Calculated properties

Ti3Ir2Sn3 (P-62m) was studied in HSE06, where its density of states within about 0.4 eV of the Fermi level equals 0.562 states/eV per atom. Within SCAN+rVV10, a neutral Mg vacancy (site 4 of 7) in Mg14NiSn (Amm2) (32-atom cell) is found to have a density of states within about 0.4 eV of the Fermi level of 0.384 states/eV per atom. Within r2SCAN-L, the point defect Pt_Pd (site 3 of 4) in TiPd9Al2 (P4/mmm) (1 of 36 replaced) is found to have a density of states within about 0.4 eV of the Fermi level of 0.622 states/eV per atom. Within PBEsol, a neutral Ru vacancy in MgRuAs (P-62m) (54-atom cell) is found to have a density of states within about 0.4 eV of the Fermi level of 0.510 states/eV per atom.